With PBEsol, we obtain for migration of the complex of substitutional Cl and a vacancy on Rh sites along the Σ3 (112) symmetric tilt grain boundary about [1-10] in CsCl-structured RhAl (remark: not checked against measurements) a segregation energy from the same defect in bulk RhAl (negative if bound) of -1.59 eV.